Calculated properties

## ZrPd14Au (P4/mmm), neutral C interstitial, 32-atom cell, from the pure elements
DFT-PBEsol results
E_form: 0.64 eV

## CdZnSeTe (I212121, No. 24), neutral Te vacancy (site 1 of 2), 32-atom cell, from the pure elements
DFT-PBEsol results
E_form: 2.75 eV

## Hf2TaNb3C6 (P-3m1, No. 164), neutral Ta antisite on the Hf site, 36-atom cell, from the pure elements
r2SCAN+SOC results
remark: doubtful: it includes the strain energy of another functional's geometry
E_form: 0.96 eV

## Cd2SSe (P-1), neutral S vacancy (site 1 of 2), 36-atom cell, from the pure elements
SG4 results
remark: doubtful: it includes the strain energy of another functional's geometry
E_form: 1.61 eV

## Nb3Pd2 (I4/mmm, No. 139), neutral interstitial O atom, 25-atom cell, Pd-rich
DFT-HSE06 results
remark: doubtful: it includes the strain energy of another functional's geometry
E_form: -3.23 eV

## Zr5V2C2N5 (P1), neutral N vacancy (site 2 of 5), 28-atom cell, from the pure elements
DFT (LDA) results
remark: doubtful: it includes the strain energy of another functional's geometry
E_form: 3.15 eV

## Pd5Al3 (P63/mcm), neutral Al interstitial, 32-atom cell, Al-rich
MS2 results
remark: doubtful: it includes the strain energy of another functional's geometry
E_form: -1.34 eV

## SnGe2N4 (I-42d, No. 122), neutral N vacancy, 28-atom cell, from the pure elements
MS1 results
remark: doubtful: it includes the strain energy of another functional's geometry
E_form: 1.71 eV

## Sn7Ge2Si7 (P2), neutral Sn vacancy (site 1 of 5), 32-atom cell, from the pure elements
DFT-r2SCAN results
remark: doubtful: a label or description may not fit the structure that was computed
E_form: 2.04 eV

## LaRhSb2 (C2/m, No. 12), neutral La vacancy, 32-atom cell, from the pure elements
DFT-r2SCAN results
E_form: 3.82 eV

## Ba2PdAg3Sb4 (P-4m2, No. 115), neutral interstitial H atom, 30-atom cell, from the pure elements
DFT-HSE06 results
remark: doubtful: it includes the strain energy of another functional's geometry
E_form: 0.26 eV

## Sn3Ge9Si2 (P1, No. 1), neutral Si antisite on the Sn site (site 1 of 3), 28-atom cell, from the pure elements
DFT-PBEsol results
E_form: 0.00 eV

## Y2Pd4CuGa3 (P-4m2, No. 115), neutral Cu antisite on the Ga site (5-fold site), 40-atom cell, from the pure elements
DFT-r2SCAN results
E_form: 1.23 eV

## TaWIr6 (P-6m2, No. 187), neutral Ir vacancy (site 1 of 2), 24-atom cell, from the pure elements
DFT-PBEsol results
E_form: 3.05 eV

## SrPd4Si2 (P42/mnm, No. 136), neutral Pd self-interstitial, 28-atom cell, from the pure elements
DFT-PBEsol results
E_form: 2.21 eV

## Ta3MoS7Se (R3m, No. 160), neutral Mo antisite on the Ta site (site 2 of 3), 36-atom cell, from the pure elements
r2SCAN+D3(BJ) results
E_form: 0.76 eV